Calculated properties

1. La2CoSi (R3m), neutral Si self-interstitial (Si_i), 28-atom simulation cell, with respect to the elemental phases: PET-OMat-S (machine-learned potential) formation enthalpy -0.9 eV